Computed values

AsBiCoO5 in P-1 / r2SCAN+U / ρ 6.56 g cm⁻³ / energy relative to the most stable decomposition products -27 meV per atom
Mn2Fe2GeP in P-6 / r2SCAN meta-GGA / mean atomic volume 12.2 Å³/atom
TlCN in R3m / r2SCAN+rVV10 / enthalpy of formation 0.37 eV atom⁻¹
KLaSn in Pnma / r2SCAN meta-GGA / computed VBM–CBM gap 0.81 eV
Eu2I6Pb in R-3m / r2SCAN+rVV10 / computed Eg^dir 0.48 eV
B4C3Ni4Sc3 in I4/mmm, NSP calculation / r2SCAN+rVV10 / ρ 5.18 g cm⁻³ / cohesive energy 6.36 eV atom⁻¹ / D(EF) 0.202 per eV per atom
CoO4Sr2 in P21 / r2SCAN+U / enthalpy of formation -2.22 eV atom⁻¹
EuF6Li2Sr in R32 / r2SCAN meta-GGA / enthalpy of formation -3.73 eV atom⁻¹
BaGaSnH in P3m1 / r2SCAN meta-GGA / mean atomic volume 24.3 Å³/atom
HMn2O4 in P21 / r2SCAN+U / ρ 4.75 g cm⁻³ / D(EF) 0.14 per eV per atom
AlFeO5Sr2 in Ima2 / r2SCAN+U / total magnetic moment per atom 0.00 μB per atom
KNbO6PbTc in F-43m / r2SCAN+rVV10 / ρ 7.03 g cm⁻³ / energy relative to the most stable decomposition products 0 meV per atom / cohesive energy 5.65 eV atom⁻¹